Computed values

Formula & System & Functional & Remark & Distance from Zr to its nearest atom [Å] \\
\hline
an extra Zr atom in hydrogenated amorphous silicon nitride (SiN:H) with 20% H & charge +1, mean over cells' lowest sites & r2SCAN meta-GGA & this method missed its lab check; the glass is a bond-switching model; the guest binds to a flaw of the glass in some cells & 2.00 \\